DFT results

Formula & System & Functional & Remark & Al 2p3/2 core ionization energy (relative to the vacuum level of the surface with no adsorbate, calibrated using one experimental peak) [eV] \\
\hline
Al2O3(0001) (α phase, clean surface) & surface Al atom (bonded to 2 O, and to 2 F of the adsorbate; 0.9 Å above the adsorbate-free surface's top heavy atom) beside the adsorbed product of the step MoF6 → MoF5* + F*, at a coverage of 0.73/nm² & HSE06 ΔSCF on r2SCAN+rVV10 geometries & its lab check passed, but had no case like this; its calibration, in a metal, may not carry over; the product may have lower forms & 78.84 \\